First-principles data

Compound & System & Method & Net spin on all the Na atoms [electrons] & Net spin on all the O atoms [electrons] & Net spin on all the Si atoms [electrons] & Net spin on all the Sn atoms [electrons] \\
\hline
alpha-quartz O2Si & Na-Sn pair (Na(i)–Sn(Si)), charge 0, spin 1/2, about C1 symmetry & PBEsol on HSE06 geometries & 0.00 & 0.53 & 0.01 & 0.46 \\